Relaxed structures from a DFT study of Si on Hf's site near the interface of amorphous HfO2 on amorphous In3GaZn2O8

They can include metastable forms and reference structures, such as a clean host or a free molecule. Learned potentials proposed many of the starting structures, and made any amorphous part.

A periodic cell (Ga10Hf39In30O160SiZn20, charge +2), relaxed in r2SCAN:
260
Lattice="11 0 0 0 11 0 0 0 26.6804" pbc="T T T"
O 4.348 5.731 0.313
In 1.732 9.242 0.276
O 5.086 10.995 0.5
Ga 0.837 4.077 0.748
O 3.492 8.255 0.708
O 10.499 5.379 0.893
In 9.629 1.823 0.96
Zn 5.081 1.864 1.08
O 0.417 7.764 1.115
O 7.006 5.289 1.424
Zn 6.905 7.377 1.429
O 7.419 9.657 1.48
O 8.854 7.333 1.552
In 9.615 9.379 1.797
O 0.585 2.599 1.911
O 0.701 10.198 1.907
In 1.883 0.942 1.98
O 1.941 5.05 1.978
In 4.868 9.503 1.961
In 3.663 6.497 2.1
Zn 7.223 0.4 2.318
In 8.887 5.259 2.336
O 3.575 2.148 2.41
Ga 0.74 6.453 2.415
O 9.235 0.395 2.485
O 6.432 2.261 2.505
Zn 5.933 4.109 2.469
O 9.145 3.191 2.761
O 5.388 7.602 2.757
O 3.127 10.4 2.927
Zn 3.024 3.79 3.278
O 2.126 7.339 3.294
O 4.597 5.014 3.465
O 5.776 10.697 3.558
O 10.503 5.921 3.663
In 1.542 9.244 3.722
Zn 4.236 0.855 3.827
O 10.264 9.071 3.896
Zn 7.755 2.431 3.966
In 10.984 3.363 3.986
O 7.887 5.615 4.237
O 0.676 1.259 4.276
In 9.939 0.104 4.526
In 5.759 6.574 4.661
In 9.236 7.365 4.687
O 1.848 3.927 4.773
O 8.001 0.679 4.945
O 7.277 8.084 4.897
In 6.629 9.932 5.338
O 3.473 1.32 5.484
O 9.775 3.633 5.646
O 7.037 3.09 5.671
O 3.827 6.902 5.696
O 1.847 9.293 5.786
Ga 8.075 4.643 5.852
In 1.522 1.149 6.24
In 2.582 5.257 6.189
O 6.3 5.498 6.361
O 4.742 9.689 6.375
O 10.651 0.02 6.542
O 9.893 7.919 6.579
Ga 3.345 8.45 6.556
Zn 5.477 3.589 6.846
Ga 4.247 0.405 6.89
In 7.627 1.435 6.947
Zn 0.312 9.157 6.998
O 7.467 10.36 7.217
O 5.557 1.572 7.398
O 3.793 4.215 7.473
O 8.797 5.287 7.462
O 0.998 5.494 7.471
In 10.549 3.955 7.67
O 2.737 0.315 7.924
O 0.823 2.233 7.949
Ga 9.138 7.02 7.953
O 9.059 2.312 8.117
Zn 6.338 6.059 8.162
O 2.814 8.077 8.303
In 10.296 0.563 8.577
O 6.3 4.091 8.815
O 7.522 7.529 8.768
O 0.503 9.748 8.903
Zn 1.44 6.682 8.965
In 7.021 9.645 9.082
O 10.409 6.978 9.298
Zn 5.393 1.325 9.382
Zn 2.123 1.936 9.355
In 4.262 4.485 9.506
In 2.658 9.815 9.522
O 4.996 10.39 9.603
O 7.254 1.227 9.727
In 7.969 3.353 9.779
O 10.004 4.226 9.831
O 5.212 6.447 9.807
O 9.044 10.007 9.751
O 3.97 2.466 9.884
Ga 10.508 8.752 10.248
O 2.591 5.603 10.273
O 10.389 1.163 10.561
O 2.308 0.462 10.769
Ga 9.765 5.864 10.824
O 1.282 7.952 10.79
In 6.946 7.036 10.987
In 3.671 7.197 11.088
In 8.461 0.535 11.245
O 1.614 2.932 11.243
O 7.955 5.24 11.236
O 6.692 9.103 11.2
O 9.152 7.622 11.303
In 10.559 3.006 11.588
O 3.555 9.165 11.551
Ga 5.165 10.125 11.556
Zn 0.718 0.34 11.804
O 8.457 2.664 11.828
In 3.58 1.934 11.901
O 3.969 4.05 12.201
In 1.96 4.765 12.17
O 10.776 9.671 12.166
O 5.466 0.917 12.25
O 10.77 5.151 12.287
O 5.324 6.757 12.528
In 1.189 8.199 12.861
Zn 7.965 4.166 12.965
In 9.069 8.725 13.04
O 8.16 10.716 13.124
O 10.807 1.536 13.227
O 2.575 6.566 13.244
Ga 4.898 5.132 13.31
O 2.711 0.987 13.596
O 5.208 9.876 13.623
O 6.304 4.116 13.854
O 10.562 7.348 13.942
O 1.173 3.838 14.042
O 7.608 7.771 14.039
Zn 5.75 8.043 13.959
Hf 6.349 0.48 14.207
Zn 3.41 10.244 14.322
Zn 9.674 0.523 14.419
Hf 10.847 5.388 14.532
Hf 1.313 1.887 14.624
O 8.991 4.515 14.62
O 2.107 8.795 14.686
O 4.321 5.357 15.098
O 5.271 1.994 15.192
O 8.069 0.737 15.374
Hf 3.058 7.01 15.37
O 0.376 0.169 15.464
Zn 8.367 7.034 15.542
O 4.803 8.041 15.664
Hf 5.788 3.935 15.819
O 1.384 5.956 15.858
O 5.82 10.741 16.079
O 2.427 2.326 16.234
O 3.074 10.72 16.235
O 10.428 3.658 16.293
O 7.164 5.47 16.324
O 9.81 6.033 16.333
O 7.635 3.078 16.415
Si 8.734 4.446 16.399
Hf 1.303 9.803 16.687
Hf 4.338 1.155 16.86
O 7.607 8.023 17.058
Hf 5.781 9 17.175
Hf 7.875 1.109 17.323
O 2.441 7.886 17.277
O 10.761 8.385 17.343
O 4.5 3.484 17.353
O 0.21 4.11 17.455
O 9.493 10.754 17.636
Hf 0.624 6.543 17.683
Hf 2.216 3.319 17.913
O 8.676 4.678 18.068
O 5.993 1.37 18.219
Hf 7.078 6.135 18.346
O 9.268 2.071 18.359
O 5.313 7.417 18.398
Hf 9.005 8.919 18.354
O 4.49 9.976 18.479
O 7.218 10.101 18.506
O 1.312 10.702 18.469
O 3.422 1.826 18.672
O 2.098 5.195 18.68
O 0.951 2.198 19.088
O 6.018 4.82 19.22
Hf 10.512 0.609 19.257
Hf 10.051 3.701 19.381
O 10.667 5.875 19.442
Hf 3.594 8.185 19.378
Hf 5.284 3.013 19.455
O 8.352 7.231 19.48
O 1.468 7.741 19.699
O 10.015 9.546 19.989
Hf 5.928 10.714 20.05
Hf 2.525 0.688 20.121
O 6.862 2.452 20.492
O 8.662 4.526 20.598
Hf 1.516 5.796 20.635
O 3.62 6.585 20.603
O 4.552 1.056 20.724
O 9.864 1.993 20.727
O 2.723 9.714 20.719
O 5.081 9.053 20.867
O 0.66 0.209 21.013
O 0.456 4.044 21.027
O 4.299 3.715 21.097
Hf 9.302 6.334 21.132
Hf 0.7 9.095 21.203
O 7.34 10.648 21.399
O 2.321 1.966 21.711
O 0.107 6.994 21.839
Hf 7.556 3.494 21.999
Hf 0.337 2.185 22.11
O 8.065 7.605 22.087
Hf 4.404 5.511 22.203
O 6.422 5.196 22.351
O 2.27 5.656 22.512
Hf 3.919 9.14 22.599
Hf 4.181 2.167 22.657
Hf 8.226 9.52 22.683
O 1.978 8.57 22.804
O 10.246 9.401 22.79
O 8.865 5.303 23.008
O 4.192 0.046 23.098
O 6.223 2.373 23.22
O 4.822 7.366 23.23
O 8.941 2.603 23.283
O 4.054 4.068 23.6
O 0.615 0.69 23.724
O 0.467 3.281 23.826
Hf 7.272 6.571 23.788
Hf 1.373 6.873 23.834
O 8.635 10.91 24.248
O 7.282 8.63 24.259
O 3.244 1.857 24.559
Hf 9.733 4.219 24.564
Hf 7.546 1.698 24.672
Hf 10.528 10.254 24.701
O 3.784 9.194 24.829
O 6.147 0.189 24.903
O 10.951 5.914 24.888
O 5.776 5.794 24.987
O 2.827 6.303 25.03
O 0.607 8.506 25.234
Hf 4.141 0.122 25.258
Hf 1.188 1.897 25.277
O 8.452 6.216 25.431
O 8.041 3.509 25.475
Hf 3.867 4.299 25.586
Hf 4.511 7.377 25.596
Hf 7.289 9.896 26.085
O 10.864 0.56 26.208
O 10.601 3.11 26.193
O 9.297 9.143 26.21
O 5.299 3.134 26.341
O 2.175 3.512 26.286
Zn 6.753 4.665 26.308
Hf 10.041 7.111 26.352
O 2.401 0.303 26.498
O 7.948 0.957 26.623
O 6.064 8.278 26.556

A periodic cell (Ga10Hf39In30O160SiZn20, charge +3, net moment 1 μB), relaxed in r2SCAN:
260
Lattice="11 0 0 0 11 0 0 0 26.6804" pbc="T T T"
O 4.388 5.704 0.309
In 1.754 9.232 0.302
O 5.108 10.965 0.497
Ga 0.842 4.063 0.742
O 3.514 8.234 0.708
O 10.503 5.358 0.883
In 9.629 1.81 0.951
Zn 5.074 1.837 1.076
O 0.435 7.738 1.11
O 7.016 5.262 1.403
Zn 6.913 7.355 1.429
O 8.864 7.313 1.532
O 7.451 9.648 1.473
In 9.636 9.364 1.8
O 0.573 2.593 1.9
O 0.721 10.167 1.932
O 1.946 5.023 1.99
In 4.87 9.483 1.97
In 1.857 0.931 2.054
In 3.676 6.468 2.087
Zn 7.238 0.374 2.333
In 8.89 5.247 2.325
O 3.567 2.133 2.407
Ga 0.757 6.438 2.419
O 9.254 0.384 2.483
O 6.42 2.232 2.505
Zn 5.935 4.09 2.455
O 9.137 3.181 2.755
O 5.399 7.579 2.756
O 3.138 10.38 2.957
Zn 3.027 3.768 3.309
O 2.15 7.31 3.298
O 4.599 4.994 3.464
O 5.794 10.665 3.565
O 10.517 5.892 3.66
Zn 4.276 0.853 3.81
In 1.576 9.207 3.772
O 10.284 9.056 3.902
Zn 7.756 2.407 3.951
In 10.969 3.393 3.97
O 0.696 1.273 4.241
O 7.892 5.621 4.218
In 9.966 0.102 4.523
In 5.755 6.564 4.66
In 9.241 7.355 4.688
O 1.846 3.865 4.823
O 8.02 0.66 4.939
O 7.274 8.064 4.927
In 6.64 9.918 5.359
O 3.504 1.355 5.453
O 7.033 3.075 5.643
O 9.77 3.644 5.646
Ga 8.063 4.638 5.826
O 3.85 6.883 5.765
O 1.867 9.18 5.842
In 1.539 1.331 6.209
In 2.58 5.245 6.211
O 6.287 5.457 6.337
O 4.744 9.702 6.404
O 10.707 0.086 6.53
O 9.877 7.982 6.562
Ga 3.388 8.43 6.63
Zn 5.462 3.572 6.822
Ga 4.243 0.431 6.868
In 7.625 1.444 6.927
Zn 0.301 9.21 6.986
O 7.473 10.377 7.231
O 5.561 1.571 7.415
O 8.773 5.354 7.42
O 0.97 5.553 7.447
O 3.772 4.164 7.479
In 10.509 4.012 7.671
O 2.709 0.406 7.869
O 0.812 2.324 7.944
Ga 9.094 7.098 7.925
O 9.038 2.328 8.114
Zn 6.419 6.035 8.129
O 2.927 8.107 8.45
In 10.306 0.602 8.568
O 6.322 4.064 8.788
O 7.496 7.585 8.756
O 0.5 9.767 8.902
Zn 1.341 6.691 8.971
In 7.004 9.707 9.106
O 10.341 7.027 9.285
Zn 5.381 1.348 9.406
Zn 2.09 2.069 9.373
In 4.308 4.465 9.501
In 2.619 9.986 9.464
O 4.921 10.418 9.615
O 5.278 6.416 9.734
O 7.238 1.206 9.782
In 7.967 3.331 9.785
O 9.972 4.265 9.826
O 9.041 10.039 9.754
O 3.96 2.476 9.924
O 2.63 5.638 10.18
Ga 10.476 8.789 10.271
O 10.384 1.225 10.541
In 3.673 7.39 10.612
O 2.255 0.55 10.768
Ga 9.726 5.923 10.798
O 1.217 7.877 10.775
In 6.914 7.085 11.01
O 1.593 3.033 11.196
O 7.921 5.284 11.202
O 6.601 9.133 11.187
In 8.506 0.547 11.276
O 9.103 7.667 11.333
In 10.558 3.059 11.601
O 3.441 9.186 11.55
Ga 5.076 10.157 11.572
Zn 0.701 0.384 11.847
O 8.453 2.711 11.859
In 3.505 1.978 11.959
In 1.993 4.867 12.062
O 10.755 9.689 12.12
O 3.981 4.091 12.168
O 10.773 5.246 12.239
O 5.392 0.943 12.27
O 5.147 6.848 12.454
In 1.265 8.325 12.802
Zn 7.962 4.265 12.904
In 9.042 8.73 13.114
O 8.114 10.708 13.129
O 10.762 1.529 13.186
Ga 4.898 5.205 13.244
O 2.132 6.469 13.463
O 2.553 1.064 13.614
O 5.143 9.893 13.62
O 6.371 4.333 13.89
Zn 5.733 8.066 13.913
O 1.162 3.914 13.994
O 10.562 7.518 14.008
O 7.578 7.611 14.005
Hf 6.312 0.482 14.185
Zn 3.327 10.392 14.293
Hf 0.062 5.626 14.383
Zn 9.661 0.59 14.509
O 9.128 4.704 14.611
Hf 1.102 2.033 14.716
O 2.163 8.825 14.672
O 4.215 5.342 15.016
O 5.257 2.033 15.154
O 0.372 0.077 15.429
O 8.017 0.624 15.423
Hf 3.038 7.045 15.374
Zn 8.078 6.699 15.574
O 10.278 2.65 15.726
O 4.823 8.009 15.66
Hf 5.699 4.031 15.808
Si 9.074 3.678 15.926
O 1.348 6.055 15.935
O 5.752 10.744 16.046
O 2.442 2.329 16.227
O 7.619 3.038 16.269
O 3.082 10.718 16.257
O 6.74 5.586 16.525
O 9.802 6.042 16.714
Hf 1.302 9.823 16.658
Hf 4.333 1.169 16.811
O 7.568 8.068 17.001
Hf 5.746 9.047 17.128
O 9.229 4.776 17.239
O 2.506 7.906 17.329
O 10.783 8.374 17.325
Hf 7.89 1.048 17.361
O 4.475 3.549 17.391
O 0.563 4.335 17.745
O 9.512 10.761 17.667
Hf 0.742 6.608 17.818
Hf 2.328 3.314 17.906
O 6.004 1.401 18.151
O 9.261 2.164 18.338
Hf 9.016 8.875 18.298
Hf 6.829 6.269 18.396
O 5.257 7.473 18.446
O 4.494 9.986 18.5
O 7.227 10.135 18.477
O 1.306 10.687 18.477
O 3.466 1.78 18.662
O 2.254 5.249 18.769
O 0.993 2.164 19.081
Hf 10.528 0.599 19.258
O 6.113 4.752 19.279
Hf 10.282 3.686 19.377
O 8.351 7.186 19.399
Hf 3.548 8.24 19.399
Hf 5.311 2.959 19.47
O 10.694 5.883 19.5
O 1.458 7.732 19.706
O 10.014 9.502 19.967
Hf 2.535 0.678 20.112
Hf 5.946 10.701 20.062
O 8.695 4.482 20.392
O 6.897 2.353 20.46
O 3.615 6.596 20.62
O 4.572 1.046 20.723
O 9.92 2.011 20.715
Hf 1.539 5.811 20.743
O 2.715 9.711 20.731
O 5.089 9.056 20.881
O 0.652 0.185 21.017
O 0.544 4.013 21.029
O 4.307 3.694 21.087
Hf 9.301 6.287 21.076
Hf 0.675 9.091 21.224
O 7.368 10.613 21.396
O 2.338 1.926 21.719
Hf 7.645 3.449 21.916
O 0.106 6.963 21.862
O 8.084 7.57 22.05
Hf 0.358 2.126 22.15
Hf 4.45 5.481 22.203
O 6.469 5.151 22.3
O 2.31 5.643 22.57
Hf 3.933 9.118 22.615
Hf 4.21 2.147 22.66
Hf 8.24 9.478 22.679
O 1.99 8.546 22.797
O 10.263 9.377 22.797
O 8.909 5.218 22.903
O 4.2 0.03 23.099
O 6.276 2.358 23.154
O 8.992 2.557 23.244
O 4.848 7.333 23.217
O 4.103 4.049 23.6
O 0.631 0.662 23.736
O 0.507 3.257 23.827
Hf 7.3 6.527 23.752
Hf 1.4 6.875 23.882
O 7.294 8.583 24.245
O 8.648 10.873 24.241
Hf 9.757 4.201 24.543
Hf 7.568 1.674 24.63
O 3.269 1.847 24.564
Hf 10.536 10.227 24.721
O 3.817 9.166 24.821
O 6.159 0.178 24.889
O 10.985 5.882 24.894
O 5.814 5.776 24.969
O 2.852 6.291 25.063
O 0.628 8.485 25.245
Hf 4.154 0.101 25.261
Hf 1.211 1.869 25.299
O 8.047 3.492 25.416
O 8.508 6.163 25.355
Hf 3.875 4.277 25.586
Hf 4.553 7.354 25.593
Hf 7.303 9.887 26.083
O 10.877 0.53 26.219
O 10.605 3.086 26.174
O 9.308 9.115 26.2
O 5.305 3.113 26.343
O 2.183 3.497 26.286
Zn 6.761 4.618 26.293
Hf 10.055 7.087 26.35
O 2.415 0.281 26.495
O 7.966 0.948 26.594
O 6.09 8.263 26.559

A periodic cell (Ga10Hf39In30O160SiZn20), relaxed in r2SCAN:
260
Lattice="11 0 0 0 11 0 0 0 26.6804" pbc="T T T"
O 4.367 5.75 0.323
In 1.736 9.239 0.264
O 5.096 0 0.497
Ga 0.837 4.075 0.739
O 3.493 8.261 0.716
In 9.634 1.82 0.94
O 10.509 5.386 0.902
Zn 5.084 1.857 1.088
O 0.412 7.774 1.119
O 7.028 5.276 1.396
Zn 6.903 7.357 1.402
O 8.85 7.335 1.548
O 7.423 9.678 1.474
In 9.612 9.381 1.787
O 0.59 2.598 1.905
In 4.88 9.502 1.948
O 0.7 10.206 1.895
In 1.892 0.945 1.956
O 1.945 5.051 1.969
In 3.66 6.507 2.101
Zn 7.229 0.407 2.335
In 8.892 5.262 2.341
O 3.578 2.147 2.422
Zn 5.925 4.112 2.424
Ga 0.737 6.45 2.407
O 9.242 0.403 2.473
O 6.447 2.268 2.496
O 5.399 7.6 2.748
O 9.156 3.196 2.759
O 3.128 10.399 2.914
Zn 3.03 3.796 3.285
O 2.119 7.343 3.288
O 4.606 5.014 3.445
O 5.767 10.699 3.552
O 10.501 5.934 3.662
In 1.53 9.251 3.701
Zn 4.216 0.839 3.846
O 10.252 9.077 3.883
Zn 7.755 2.456 3.965
In 10.993 3.36 3.992
O 7.882 5.618 4.234
O 0.676 1.266 4.279
In 9.933 0.112 4.518
In 5.758 6.574 4.659
In 9.232 7.37 4.686
O 1.849 3.964 4.768
O 7.99 0.688 4.922
O 7.273 8.091 4.88
In 6.62 9.935 5.332
O 3.466 1.311 5.503
O 9.774 3.651 5.639
O 7.028 3.099 5.668
O 3.816 6.914 5.665
O 1.831 9.318 5.759
Ga 8.066 4.652 5.858
In 2.575 5.276 6.216
In 1.514 1.107 6.251
O 6.295 5.508 6.362
O 4.732 9.695 6.352
O 10.627 0.013 6.526
Ga 3.331 8.464 6.527
O 9.894 7.915 6.572
Ga 4.236 0.396 6.924
In 7.611 1.437 6.934
Zn 5.467 3.59 6.878
Zn 0.311 9.154 7.002
O 7.46 10.363 7.202
O 5.549 1.568 7.401
O 3.787 4.242 7.497
O 8.791 5.299 7.458
O 0.985 5.525 7.482
In 10.56 3.959 7.67
O 2.713 0.277 7.926
O 0.826 2.225 7.936
Ga 9.129 7.033 7.957
O 9.053 2.308 8.081
Zn 6.338 6.036 8.183
O 2.783 8.085 8.249
In 10.273 0.562 8.573
O 7.503 7.559 8.73
O 6.279 4.06 8.792
O 0.462 9.76 8.881
Zn 1.443 6.702 9.006
In 7.002 9.682 9.085
O 10.376 7.005 9.32
Zn 5.406 1.335 9.409
Zn 2.104 1.909 9.37
In 2.605 9.762 9.549
In 4.245 4.472 9.556
O 4.974 10.399 9.582
O 7.269 1.213 9.724
O 9.024 10.013 9.746
In 7.988 3.36 9.752
O 10.043 4.202 9.781
O 5.232 6.428 9.83
O 3.957 2.441 9.872
O 2.6 5.647 10.288
Ga 10.472 8.783 10.285
O 10.399 1.175 10.545
O 1.296 8.044 10.717
O 2.295 0.434 10.779
Ga 9.776 5.853 10.808
In 7.001 7.07 10.945
O 7.95 5.234 11.027
O 1.655 2.945 11.237
In 3.768 7.157 11.182
O 6.654 9.114 11.178
In 8.484 0.542 11.267
O 9.126 7.613 11.371
Ga 5.145 10.138 11.547
In 10.591 3.022 11.581
O 3.566 9.143 11.563
Zn 0.708 0.336 11.827
O 8.477 2.705 11.805
In 3.554 1.946 11.914
O 4.024 4.097 12.096
O 10.749 9.661 12.15
O 5.43 0.906 12.237
In 1.97 4.79 12.212
O 10.838 5.146 12.188
O 5.511 6.74 12.576
In 1.277 8.246 12.807
Zn 7.969 4.249 12.879
O 2.713 6.63 13.14
O 8.155 10.737 13.111
O 10.811 1.515 13.198
In 9.167 8.587 13.21
Ga 5 5.084 13.266
O 2.65 1.041 13.614
O 5.193 9.881 13.673
O 6.331 3.969 13.829
O 10.775 7.377 13.924
O 1.144 3.859 14.025
O 8.779 5.52 13.997
Zn 5.871 8.064 13.99
Hf 6.363 0.449 14.206
Zn 3.391 10.32 14.316
Zn 9.684 0.496 14.396
O 7.677 8.227 14.497
Hf 10.662 5.348 14.61
Hf 1.244 1.948 14.667
O 2.164 8.815 14.667
O 4.274 5.289 14.98
O 5.201 1.898 15.174
Hf 3.08 6.994 15.316
O 8.088 0.726 15.363
O 0.371 0.146 15.487
Zn 8.188 6.64 15.529
O 9.844 3.504 15.551
O 4.844 7.979 15.667
Hf 5.723 3.945 15.801
O 1.535 5.864 15.852
O 5.974 10.749 16.21
O 2.417 2.322 16.258
O 10.038 6.228 16.346
O 3.123 10.704 16.251
O 6.737 5.538 16.422
O 7.384 2.882 16.586
Hf 1.346 9.753 16.679
Hf 4.306 1.169 16.885
Si 8.916 3.444 16.861
O 7.622 7.906 17.149
Hf 5.814 8.883 17.183
Hf 7.689 0.805 17.284
O 2.464 7.907 17.259
O 4.526 3.443 17.367
O 10.83 8.436 17.42
Hf 0.624 6.451 17.583
O 0.343 4.198 17.668
O 9.41 10.741 17.72
O 9.359 2.198 17.939
Hf 2.164 3.406 17.918
O 8.715 4.625 17.978
O 5.916 1.268 18.326
Hf 7.081 6.047 18.341
Hf 9.049 8.802 18.358
O 5.309 7.379 18.461
O 4.5 9.912 18.497
O 7.211 10.015 18.544
O 1.319 10.709 18.47
O 3.39 1.856 18.701
O 2.341 5.246 18.804
O 0.951 2.189 19.124
Hf 10.542 0.587 19.202
O 6.026 4.787 19.317
Hf 10.229 3.759 19.367
Hf 3.611 8.189 19.377
Hf 5.246 2.996 19.454
O 10.734 5.904 19.5
O 8.4 7.169 19.496
O 1.522 7.773 19.783
O 10.033 9.519 20.005
Hf 5.912 10.717 20.046
Hf 2.511 0.722 20.134
O 6.861 2.421 20.466
O 9.829 1.99 20.564
O 8.717 4.521 20.575
Hf 1.589 5.831 20.625
O 3.669 6.672 20.728
O 4.534 1.067 20.756
O 2.73 9.759 20.757
O 5.095 9.065 20.903
O 0.621 0.226 21.003
O 4.304 3.708 21.139
O 0.481 4.032 21.057
Hf 9.344 6.326 21.131
Hf 0.719 9.098 21.209
O 7.343 10.661 21.398
O 2.289 1.962 21.755
Hf 7.563 3.495 21.923
O 0.13 7 21.896
Hf 0.275 2.167 22.065
O 8.074 7.598 22.083
Hf 4.431 5.505 22.227
O 6.447 5.195 22.353
O 2.291 5.629 22.535
Hf 3.93 9.133 22.595
Hf 4.173 2.165 22.658
Hf 8.234 9.511 22.653
O 1.99 8.572 22.834
O 10.25 9.4 22.8
O 8.886 5.315 23.013
O 4.199 0.038 23.115
O 6.24 2.366 23.194
O 8.985 2.587 23.186
O 4.86 7.373 23.284
O 4.077 4.057 23.636
O 0.601 0.683 23.711
O 0.472 3.26 23.804
Hf 7.282 6.577 23.779
Hf 1.375 6.862 23.812
O 8.644 10.908 24.229
O 7.3 8.642 24.256
Hf 9.76 4.212 24.516
Hf 7.566 1.686 24.608
O 3.237 1.844 24.567
Hf 10.53 10.245 24.69
O 6.154 0.2 24.897
O 10.963 5.899 24.897
O 3.778 9.196 24.851
O 5.793 5.787 24.994
O 2.834 6.304 25.043
O 0.598 8.494 25.24
Hf 4.146 0.118 25.254
Hf 1.19 1.896 25.25
O 8.051 3.503 25.392
O 8.452 6.237 25.437
Hf 3.868 4.318 25.603
Hf 4.521 7.378 25.582
Hf 7.297 9.909 26.075
O 10.872 0.565 26.197
O 10.602 3.12 26.182
O 9.3 9.151 26.212
O 2.175 3.509 26.28
Zn 6.782 4.644 26.277
Hf 10.047 7.109 26.343
O 5.295 3.159 26.382
O 2.406 0.297 26.502
O 7.962 0.973 26.588
O 6.067 8.294 26.555
